crystal, system, method, remark, mean tilt of the tails from the surface normal [degrees]
pristine anatase TiO2(101), "ordered monolayer of the phosphonic acid C7H9O3P (R-PO(OH)2 → RPO3H* + H*, R = benzyl, H* on a surface anion), grafting density 3.45 molecules/nm², 2 per simulation cell", rev-vdW-DF2, this kind of calculation missed its lab check; such tilts were far too large, 32
bare MgO(100) surface, "ordered monolayer of the phosphonic acid C4H11O3P (R-PO(OH)2 → RPO3H* + H*, R = butyl, H* on a surface anion), grafting density 4.55 molecules/nm², 2 per simulation cell", rev-vdW-DF2, "this kind of calculation missed its lab check; such tilts were far too large; protons moved, so the layer isn't quite the equation's product; the molecules pull a cation off the surface, and may etch it", 39.5
pristine (1-102) face of the α polymorph of Al2O3, "ordered monolayer of the alcohol C12H26O (R-OH → RO* + H*, R = dodecyl, H* on a surface anion), grafting density 2.74 molecules/nm², 2 per simulation cell", rev-vdW-DF2, this kind of calculation missed its lab check; such tilts were far too large, 61.5
unmodified ZrO2(-111) in the monoclinic phase, "ordered monolayer of the carboxylic acid C7HF5O2 (R-COOH → RCOO* + H*, R = pentafluorophenyl, H* on a surface anion), grafting density 3.38 molecules/nm², 3 per simulation cell", rev-vdW-DF2, this kind of calculation missed its lab check; such tilts were far too large, 12.3